- PbGe2S3 (space group Cmc21), face: (0 1 0): a search for surface states (r²SCAN+rVV10) theoretical part of the energy gap Eg taken up by surface states 0.00 eV, theoretical extent of occupied surface states into the band gap 0.00 eV, theoretical energy depth to which empty surface states extend into the bandgap 0.00 eV